DFT results

Al4P2AsSb (space group R3m)
functional: PET-OMAD-S (machine-learned potential)
formation energy: -0.37 eV atom⁻¹

NaKSe(110) surface (space group F-43m), 10.3 Å thick film
functional: PBE+D3(BJ)
electron affinity: 1.40 eV